Formula; Space group; System; Theory; Remark; Result
gas-phase dissociative ionization e⁻ + AlCl3(NHMe2) → AlCl2(NHMe2) + Cl⁺ + 2 e⁻; -; -; CCSD(T)//ωB97X-D3(BJ); not checked against measurements; thermodynamic threshold (T = 0 K) 18.30 eV
a-SiO2 (4.1 OH/nm²); -; reaction Mo(PhEt)2 → Mo(PhEt)* + PhEt (Mo(PhEt)2 = bis(ethylbenzene)molybdenum), 1.45 nm² cell, gas at 10 Pa; transition-state theory on ωB97M-V//r2SCAN+rVV10; "r2SCAN+rVV10 missed its lab check on sticking probabilities; a lower path may exist; from a constrained structure, not a true saddle; one patch of a glass that a learned potential made; the slab has a lower form; with estimated vibrations"; "log10 of the net turnover frequency in s⁻¹ at 150 °C, neglecting competing reactions -20.2; log10 of the net turnover frequency in s⁻¹ at 250 °C, neglecting competing reactions -16.5; log10 of the net turnover frequency in s⁻¹ at 350 °C, neglecting competing reactions -14.2; log10 of the net turnover frequency in s⁻¹ at 450 °C, neglecting competing reactions -12.6"
reaction Al(acac)(CH3)* → Al(CH3)* + acac* on Mo(321); -; acac: acetylacetonate; RPBE//rev-vdW-DF2; -; reaction barrier measured from the adsorbed reactant 1.45 eV
splitting of chemisorbed CH2CN into adsorbed CHCN and a hydrogen adatom on Al-terminated RuAl(100); -; -; harmonic transition-state theory on r2SCAN+rVV10//rev-vdW-DF2; the same calculation in rev-vdW-DF2 missed its lab check on barriers; "log10(kf/s⁻¹) at 200 °C -0.5; log10(kf/s⁻¹) at 300 °C 2.1; log10(kf/s⁻¹) at 400 °C 3.9; base-10 logarithm of the per-site reverse rate constant in s⁻¹ at 300 °C and unit coverages 5.7"
oxidation of SiH2(GeH3)–GeH3 (SiGe model cluster) at the Si–Ge bond by CH3COOOH(aq); -; 3 further explicit waters, etchant at 1 mol/L, one-step oxidation; ωB97M-V/C-PCM//B3LYP-D4; this method missed its lab check; "ΔG of the reactant complex vs. separated reactants (25 °C) 35.5 kJ/mol; Gibbs energy of the transition state relative to the separated reactants (Si-O forms, Ge-O forms, Si-Ge breaks, O-O breaks and H transfer, 25 °C) 136.0 kJ/mol; ΔG of the product complex vs. separated reactants (25 °C) -390.1 kJ/mol"
sulfur vacancy (V_S) close to the interface of single-layer MoS2 with h-BN; -; 1.5 Å into the monolayer MoS2 from interface 1, total charge 0, reaction: the S vacancy + H2 → 2 H on its cations; HSE06+D3(BJ); "one path at one site in one model; may include a change elsewhere in the stack; a lower spin state wasn't relaxed; not checked against measurements"; "forward reaction barrier 0.23 eV; reverse activation energy 1.10 eV"
the aqueous cleavage of the Si-N bond of Si(NH2)(OH)2-NHSiH3 (a cluster model of silicon nitride) by HF2⁻; -; 3 further explicit waters, etchant at 1 mol/L, associative path; r2SCAN-D4/SMD//B3LYP-D4; "this method missed its lab check; in ωB97M-V/SMD it lies below a neighboring minimum, so is no barrier from that side"; "free energy of the hydrogen-transfer transition state TS2 with respect to the isolated reactants at 25 °C 5.3 kJ/mol; free energy of the H-transfer transition state TS3 relative to the isolated reactants at 25 °C 4.7 kJ/mol"
a free-standing (011) film of 12 cation layers cut from polar orthorhombic (Pca21) HfO2; -; polar axis c, bare; r2SCAN+rVV10; "not checked against measurements; it may have no barrier to the lower form; only metastable; the k-mesh can miss a band edge"; "IP of the P+ surface 3.28 eV; E_vac − E_VBM at the negative polar surface 6.31 eV; electron affinity χ of the positively poled surface 1.71 eV; depth of the conduction band minimum below the vacuum level of the negative polar face 4.74 eV; computed bandgap energy (counting any surface states) 1.57 eV"
the reaction cyclo[CCH2CH2CHCHCH2CH2CH]* → cyclo[CCH2CHCHCHCH2CH2CH]* + H* on Si-terminated IrSi(011) (axes b < a < c); -; -; rev-vdW-DF2; not checked against measurements; reaction energy at infinite separation of the adsorbed species 0.04 eV
the reaction SiH3SiH* → SiH3* + SiH* on Si-terminated C49-TiSi2(021) (axes a < c < b); -; -; harmonic transition-state theory on RPBE//rev-vdW-DF2; -; "log10(kf/s⁻¹) at 200 °C 9.1; log10(kf/s⁻¹) at 300 °C 9.9; log10(kf/s⁻¹) at 400 °C 10.4; base-10 logarithm of the per-site reverse rate constant in s⁻¹ at 300 °C and unit coverages 3.4"
biaxially strained (−1.5%) clean Si(001)-(2×1); -; "reaction SiHCl3(g) → SiHCl2* + Cl* (dissociative adsorption; the two halves go to the two atoms of one dimer) at whichever two nearby dimer atoms give the lowest path (bare Si and bare Si), 2.29 nm² cell"; r2SCAN+rVV10; this method missed its lab check on barriers; "activation energy from the adsorbed state 0.16 eV; ETS − E(separated reactants) -0.24 eV; reverse activation energy 2.18 eV; ΔE‡_overall, largest rise from any state to a subsequent one 0.16 eV"
a shorted capacitor of polar (Pca21) HfO2 (001) between N-ended TaN(111) electrodes; -; 8 cation planes thick, rock-salt TaN strained to fit the film, abrupt single-domain model, polarization counted from cubic fluorite, planes counted from the interface that the polarization points away from; r2SCAN+rVV10; "not checked against measurements; an electrode reconstructed"; "Fermi-level density of states of cation layer 7 0.0023 per eV per cation; Fermi-level density of states of cation layer 8 0.030 per eV per cation"
Cu2O(100) surface bearing 5.6 bridging OH groups per nm², representing the native oxide of copper; -; reaction O-H* + Mo(MeCp)(CO)2(NO) → O-Mo(CO)2(NO)* + MeCpH (Mo(MeCp)(CO)2(NO) = dicarbonyl(methylcyclopentadienyl)(nitrosyl)molybdenum), 1.43 nm² cell; optB88-vdW//r2SCAN+rVV10; not checked against measurements; "energy of the adsorbed products relative to the separated reactants -0.12 eV; reaction energy between isolated reactants and isolated products 0.51 eV; by-product desorption energy 0.63 eV"
amorphous In-Ga-Zn-O (In:Ga:Zn = 2:3:1); -; "O atom (neighbours In at 2.06 Å (which has 6 O), In at 2.09 Å (4 O), In at 2.12 Å (6 O); 3.33 Å from the defect) at an O vacancy holding one H (charge 0; as H on metal; the missing O was bonded to 2 In and 2 Ga; nearest metals In at 1.7 Å, Zn at 1.8 Å, Ga at 2.2 Å, Ga at 3.2 Å and Ga at 3.6 Å)"; LAK on r2SCAN geometries; "a learned potential made the glass; it may ionize in a larger cell; this form is never the stable one in HSE06"; "spin-up minus spin-down s-electron count in the atomic PAW sphere 0.006 electrons; atomic p spin population (PAW sphere) 0.053 electrons"
AlN(0001) surface with 3/4 of the topmost Al atoms terminated by NH2 and the remaining 1/4 by NH3; -; "C atom (in C5HF6O2, which has no bond to the surface; bonded to O and 2 C; one of 2 alike) of reacted hexafluoroacetylacetone (enol) (split into C5HF6O2 (with no bond to the surface) and H (on N)), coverage 1.00 per nm²"; r2SCAN on r2SCAN+rVV10 geometries; "the slab has an unscreened polarization field; other products may be lower"; "Bader charge on C in the ground state 0.94 e; q_Bader(C) with the core hole (hole charge included) -0.18 e; Bader electron gain ΔN of the adsorbate in response to core ionization (overestimates the transferred charge) 0.09"
osmium; #194; free-standing wire, 0.87 nm across and running along [10-10],, 20 atoms per repeat, 300 K, current along the wire; PBEsol on rescaled r2SCAN geometries; "not checked against measurements; functionals differ widely on its moments"; "G_ball (ΔEF = -0.2 eV) 6.74 G₀; G_ball (ΔEF = -0.1 eV) 6.28 G₀; G_ball (ΔEF = +0.1 eV) 5.70 G₀; G_ball (ΔEF = +0.2 eV) 7.45 G₀"
pristine (111) facet of Ir; -; ordered monolayer of the thiol C4H10S (R-SH → RS* + ½ H2, R = butyl), 4.49 molecules per nm², 2 per cell; optB88-vdW on rev-vdW-DF2 geometries; "not checked against measurements; noisy by about 0.05 eV"; bare-substrate work function 5.77 eV
amorphous In-Ga-Zn-O (In:Ga:Zn = 1:2:1); -; O atom (bonded to 2 Ga and 1 Zn at 1.86 to 2.06 Å), defect-free, quenched sample 1; DFT-r2SCAN; "such values missed their lab check; a learned potential made the glass"; "C_Q (e²qQ/h) of ¹⁷O 3.70 MHz; asymmetry parameter of the nuclear quadrupole interaction 0.87"
hydroxylated α-Al2O3(0001), with 15.3 bridging OH per nm²; -; intact adsorbed SnBr4, coverage 0.73 per nm²; r2SCAN on r2SCAN+rVV10 geometries; a bond of the surface opens; change in the vacuum energy level from the adsorbate-free to the adsorbate-covered surface 1.20 eV
half-Heusler MgCuSn; -; -; DFT-PBEsol; not checked against measurements; "total EPC strength λ 0.260; transport lambda from the Eliashberg transport spectral function, 2∫α²_trF(ω)/ω dω 0.240; ωln (log-averaged phonon frequency) 15.4 meV"
polar orthorhombic (Pca21) Hf0.5Zr0.5O2 with N on 3.12% of the anion sites and compensating vacancies on 1.56% of the O sites; -; stress-free, one quasi-random Hf16Zr16O61N2 cell, uniform polarization reversal with the polar and spacer layers swapping roles; r2SCAN+rVV10; not checked against measurements; "energy barrier for polarization reversal 64.8 meV per formula unit; relative energy of the reversed state (initial state = 0, dopants not redistributed) 33.7 meV per formula unit; half of the polarisation reversal 2P_s along the c-axis 51.6 μC/cm2"
monoclinic (P21/c) Hf0.5Zr0.5O2 with Al on 12.5% of the cation sites and W on 6.25% of the cation sites; -; stress-free, one quasi-random Hf13Zr13Al4W2O64 cell; r2SCAN+rVV10; -; "cell angle beta 98.6 deg; crystal volume per cation-sublattice site 33.92 Å^3"
(Al, Nb) co-doped monoclinic HfO2 (P21/c) with 3.12% Al and 3.12% Nb on the cation sites; -; stress-free, one quasi-random Hf30AlNbO64 cell; r2SCAN+rVV10; not checked against measurements; relative energy with respect to the ferroelectric Pca2_1 phase -47.7 meV per formula unit
Cu interstitial in a-Ge2As3Se5; -; charge -1, Fermi level at mid-gap, mean over cells' lowest sites; PBEsol on r2SCAN geometries; "not checked against measurements; a learned potential made the glass; the guest binds to a flaw of the glass in some cells; the glass settled further in some cells"; "solution energy referenced to bulk Cu 0.42 eV; solution energy referenced to the isolated Cu atom -3.66 eV"
amorphous In-Ga-Zn-O (In:Ga:Zn = 3:1:2); -; "In atom (bonded to 5 O; 3.55 Å from the defect) at interstitial H (charge -1; as H on metal; nearest metals In at 1.7 Å, Ga at 2.9 Å, In at 3.0 Å, In at 3.4 Å and In at 3.4 Å)"; DFT-r2SCAN; "not checked against measurements; a learned potential made the glass; usually not the lowest form at this charge; without the cell's charged background, about 0.2 eV higher per unit of positive charge; with the core hole its sign may differ"; "In 1s binding energy shift without final-state effects, relative to the In average in the defect-free film 0.35 eV; defect-induced initial-state shift in the In 1s binding energy of the same atom 0.02 eV"
loss of Cl⁻ from CuCl2 on gas-phase electron attachment to leave neutral CuCl; -; -; PBE0-D3(BJ)//ωB97X-D3(BJ); "not checked against measurements; the double hybrid and the other functionals disagree"; thermodynamic threshold (T = 0 K) -0.76 eV
wurtzite-type AlN with scandium substituted on 8.33% of the cation sites; -; (0001) film at +3% biaxial strain, one quasi-random Al44Sc4N48 cell, lowest unconstrained path found for polarization reversal in 48 formula units; DFT-PBEsol; not checked against measurements; energy barrier for polarization reversal 66.9 meV per formula unit
LuRh3B2; #191; r2SCAN structure; DFT-HSE06; -; "ballistic-limit conductance per cross-sectional area, current crossing the (0001) plane 0.981 ×10¹⁵ S/m²; ballistic-limit conductance per cross-sectional area, current crossing the (10-10) plane 0.317 ×10¹⁵ S/m²; ballistic-limit conductance per cross-sectional area, current crossing the (11-20) plane 0.321 ×10¹⁵ S/m²; ballistic-limit conductance per cross-sectional area, current crossing the (10-11) plane 0.839 ×10¹⁵ S/m²"
indium zinc oxide (amorphous, 1 In per 1 Zn); -; In atom (bonded to 5 O at 2.09 to 2.16 Å), defect-free, quenched sample 3; DFT-r2SCAN; "such values missed their lab check, which had only other elements; a learned potential made the glass"; "quadrupole coupling constant C_Q of ¹¹⁵In 286 MHz; asymmetry parameter of the nuclear quadrupole interaction 0.36"
bare Rh(111); -; "C atom (in CH3; bonded to 3 H, and to 2 Rh of the surface) of reacted SiMe3Cl (split into C2H6Si (on Rh), CH3 (on Rh) and Cl (on Rh)), coverage 1.01 per nm²"; PBEsol ΔSCF on r2SCAN+rVV10 geometries; "its lab check passed, but had no case like this; other products may be lower"; binding energy of the C 1s photoemission line (zero at the Fermi level, calibrated using one measured line) 283.94 eV
F interstitial in amorphous In-Ga-Zn-O (In:Ga:Zn = 1:3:2); -; at a site where it rests at charge -1 as a fluoride ion, with F bonded to Ga at 1.91 Å, Zn at 2.16 Å, Fermi level at the conduction band minimum, against ½F2; DFT-r2SCAN; "a learned potential made the glass; not checked against measurements; one site in one model"; E_form, charge state -1 -3.64 eV
YHg3; #194; r2SCAN structure; DFT-PBEsol; -; "ρλ along the a axis at constant λ 13.6 ×10⁻¹⁶ Ω m²; ρλ along the c axis at constant λ 14.2 ×10⁻¹⁶ Ω m²; resistivity times electron mean free path (same λ for all states, from the directional mean of the conductivity) 13.8 ×10⁻¹⁶ Ω m²"